{"compound": "Pd2B", "space_group": "Pnnm", "system": "(010) surface, 12.7 Å film", "method": "HSEsol", "remark": "doubtful: it includes the strain energy of another functional's geometry", "surface energy per unit area [J/m^2]": 1.82}
{"compound": "Cl3K2Tl", "space_group": "Immm, No. 71", "system": "(001) surface plane, 13.3-Å-thick slab", "method": "rVV10+SOC", "surface energy per unit area [J/m^2]": 0.37}
{"compound": "Mg2MnNi3", "space_group": "P63/mmc", "system": "(10-10) surface, 12.7 Å film", "method": "DFT (PBEsol)", "surface energy per unit area [J/m^2]": 1.73}
{"compound": "BaGaPdSr", "space_group": "R3m, No. 160", "system": "(11-20) surface plane, 6.7-Å-thick slab", "method": "N12-SX", "remark": "doubtful: it includes the strain energy of another functional's geometry", "surface energy per unit area [J/m^2]": 0.61}
{"compound": "scheelite lutetium vanadate", "system": "(101) surface plane, 4.5-Å-thick slab", "method": "HISS", "remark": "doubtful: it includes the strain energy of another functional's geometry", "surface energy per unit area [J/m^2]": 0.69}
{"compound": "InNiPdZn", "space_group": "F-43m, No. 216", "system": "(110) surface plane, 8.7-Å-thick slab", "method": "vdW-DF-cx", "remark": "doubtful: it includes the strain energy of another functional's geometry", "surface energy per unit area [J/m^2]": 1.35}
{"compound": "CoNi4", "space_group": "I4/m", "system": "(110) surface, 7.8 Å film", "method": "TM", "remark": "doubtful: it includes the strain energy of another functional's geometry", "surface energy per unit area [J/m^2]": 3.18}
{"compound": "V3SiC", "space_group": "Pnma", "system": "(001) surface, 22.2 Å film", "method": "HSE06 hybrid DFT", "remark": "doubtful: it includes the strain energy of another functional's geometry", "surface energy per unit area [J/m^2]": 2.87}
{"compound": "Ge4Ta3Zr2", "space_group": "P2_1/c, No. 14", "system": "(010) surface plane, 10.4-Å-thick slab", "method": "HSEsol", "remark": "doubtful: it includes the strain energy of another functional's geometry", "surface energy per unit area [J/m^2]": 2.48}
{"compound": "Ba8CuGa2", "space_group": "C2/m, No. 12", "system": "(001) surface plane, 15.0-Å-thick slab", "method": "r2SCAN meta-GGA", "surface energy per unit area [J/m^2]": 0.41}
{"compound": "SrMgAu2Zn2", "space_group": "P-3m1", "system": "(11-20) surface, 4.5 Å film", "method": "PET-OMAD-S (machine-learned potential)", "surface energy per unit area [J/m^2]": 0.89}
{"compound": "Hf3Mg5", "space_group": "P4/mmm, No. 123", "system": "(110) surface plane, 6.6-Å-thick slab", "method": "MS0", "remark": "doubtful: it includes the strain energy of another functional's geometry", "surface energy per unit area [J/m^2]": 1.22}
{"compound": "O6Si2V", "space_group": "C2/c, No. 15", "system": "(001) surface plane, 10.0-Å-thick slab", "method": "r2SCAN meta-GGA", "surface energy per unit area [J/m^2]": 1.65}
{"compound": "Ta8Nb3", "space_group": "C2/m", "system": "(110) surface, 13.3 Å film", "method": "PET-OMat-S (machine-learned potential)", "surface energy per unit area [J/m^2]": 2.37}
{"compound": "CrRu5", "space_group": "Cm, No. 8", "system": "(010) surface plane, 6.7-Å-thick slab", "method": "r2SCAN meta-GGA", "remark": "doubtful: the cells may be in different spin or electronic states, so their differences needn't come from the stated change", "surface energy per unit area [J/m^2]": 3.16}
{"compound": "GeO8Sc4", "space_group": "C2/m, No. 12", "system": "(100) surface plane, 10.1-Å-thick slab", "method": "DFT-LDA", "remark": "doubtful: it includes the strain energy of another functional's geometry", "surface energy per unit area [J/m^2]": 1.15}
{"compound": "Al2Ga3NP4", "space_group": "Cm, No. 8", "system": "(010) surface plane, 3.7-Å-thick slab", "method": "HISS", "remark": "doubtful: it includes the strain energy of another functional's geometry", "surface energy per unit area [J/m^2]": 0.68}
{"compound": "Ga2InLaPt", "space_group": "P4/nmm, No. 129", "system": "(100) surface plane, 4.4-Å-thick slab", "method": "r2SCAN meta-GGA", "surface energy per unit area [J/m^2]": 1.07}
{"compound": "Co3PdNi3", "space_group": "I4mm", "system": "(100) surface, 6.3 Å film", "method": "DFT (PBEsol)", "surface energy per unit area [J/m^2]": 2.55}
{"compound": "Co4Ni", "space_group": "I4/m", "system": "(110) surface, 11.6 Å film", "method": "vdW-DF-C09", "remark": "doubtful: it includes the strain energy of another functional's geometry", "surface energy per unit area [J/m^2]": 3.65}
{"compound": "ScZn5Zr2", "space_group": "I4/mmm, No. 139", "system": "(100) surface plane, 4.4-Å-thick slab", "method": "HISS", "remark": "doubtful: it includes the strain energy of another functional's geometry", "surface energy per unit area [J/m^2]": 1.58}
{"compound": "S5Sn4", "space_group": "I4/m, No. 87", "system": "(001) surface plane, 11.1-Å-thick slab", "method": "vdW-DF3-opt1", "remark": "doubtful: it includes the strain energy of another functional's geometry", "surface energy per unit area [J/m^2]": 0.35}
{"compound": "uranium(IV) oxysulfide", "space_group": "P4/nmm, No. 129", "system": "(100) surface plane, 9.4-Å-thick slab", "method": "SevenNet-l3i5 (machine-learned potential)", "surface energy per unit area [J/m^2]": 0.84}
{"compound": "Ga3Ti2", "space_group": "P4/m, No. 83", "system": "(110) surface plane, 4.4-Å-thick slab", "method": "DFT (PBEsol)", "surface energy per unit area [J/m^2]": 2.16}